RPBE run on BaSrBi₃ in Pnna, (101) face (remark: on (101), N next to Ba and Sr, H to Bi) finished: E_ads(dissociated NH₃, adjacent fragments, RPBE) = 0.46 eV